Crystal, Symmetry, Theory, Result
GdBi2O4Br, #123, r2SCAN, electron mass m* in the basal (ab) plane 0.22 m_0; m_e*[001] 0.51 m_0
Bi3ScCr2O12, #15, r2SCAN, effective mass of electrons at an angle of 3° to the normal of the ab plane 1.9 m_0; electron effective mass m_e* at 3° from a 2.8 m_0; electron effective mass along b 3.6 m_0
CaMg14CrO16, #47, r2SCAN+U, m_e* along a 0.46 m_0; m_e*[001] 0.68 m_0; electron effective mass along b 1.1 m_0
BaCaSn, Pnma, r2SCAN, electron effective mass along b 0.15 m_0; m_e*[001] 0.54 m_0; m_e* along a 0.80 m_0
AuSnPSe3, P-1, r2SCAN+rVV10, electron effective mass m_e* at 2° to [01−1] 0.49 m_0; electron effective mass m_e* at 17° to [111] 1.3 m_0; electron effective mass m_e* at 9° to [1−10] 1.3 m_0
Na6HF5, #12, r2SCAN, m_e* along a 1.2 m_0; electron effective mass along b 1.3 m_0; effective electron mass along c* 14 m_0
Cs3Sm3NpS8, #166, r2SCAN+rVV10, electron mass m* in the basal (ab) plane 2.8 m_0
HgAu2O4, I41/a, r2SCAN, electron mass m* in the basal (ab) plane 0.43 m_0; m_e*[001] 0.27 m_0
CsSrPdF6, #74, r2SCAN, electron effective mass along b 2.7 m_0; m_e*[001] 4.1 m_0; m_e* along a 6.8 m_0
SrGaS3, #2, r2SCAN, electron effective mass m_e* at 31° to [1−1−1] 0.60 m_0; electron effective mass m_e* at 19° to [101] 1.1 m_0; electron effective mass m_e* at 7° to [110] 1.8 m_0
BaSrVS4, P21/m, r2SCAN+rVV10, electron effective mass along b 1.9 m_0; electron effective mass m_e* at 15° from a 3.2 m_0; effective mass of electrons at an angle of 15° to the normal of the ab plane 5.2 m_0
Tl5BiSe4, C2/m, r2SCAN+rVV10, effective electron mass at 10° to the a* axis 0.18 m_0; electron effective mass along b 0.24 m_0; m_e* (10° from [001]) 0.41 m_0
FeAsP, #14, r2SCAN, effective mass of electrons at an angle of 9° to the normal of the ab plane 0.99 m_0; electron effective mass m_e* at 9° from a 1.1 m_0; electron effective mass along b 3.0 m_0
AgGaI2Br2, #1, r2SCAN+rVV10, electron effective mass m_e* at 16° to [110] 0.44 m_0; electron effective mass m_e* at 25° to [1−10] 0.46 m_0; electron effective mass m_e* at 16° to [101] 0.54 m_0
C12H18NiO4, #2, r2SCAN+rVV10, electron effective mass m_e* at 23° to [111] 18 m_0; electron effective mass m_e* (14° off the b-axis) 26 m_0
Na3BiCl6, #5, r2SCAN+rVV10, electron effective mass along b 1.2 m_0; electron effective mass m_e* at 10° from a 1.4 m_0; effective mass of electrons at an angle of 10° to the normal of the ab plane 8.5 m_0